* ordered Hf₀.₅Zr₃Ti₂.₅FeSe₂ [Cm]: AM05 (remark: doubtful: it includes the strain energy of another functional's geometry) enthalpy of mixing ΔH_mix from the P31m end members Hf₃Zr₃FeSe₂ and Zr₃Ti₃FeSe₂ 12.78 meV/atom
* Ni-Au-Cu-Sn compound Ni₂Au₃CuSn₆ [P-31m], (11-20) surface, slab thickness = 7.2 Å: HSE12 (remark: doubtful: it includes the strain energy of another functional's geometry) surface formation energy 0.92 J/m2
* niobium sulfide (Nb₃S₄) [P6₃/m], Br_S defect (6-fold site), doped with 6.25% bromine: PBEsol+DMFT largest screened d-shell local moment in the paramagnetic phase 0.095 μ_B, largest instantaneous d-electron local moment 1.659 μ_B
* ordered In₀.₈Ga₀.₂N [R3m], V_N[0] defect (site 3 of 5), 30-atom cell, chemical potentials of the pure elements: DFT (PBEsol) energy of formation 1.37 eV